DFT results

BaCa2Co6O12 (P-6) by PBE+U → maximum local spin moment 2.980 μ_B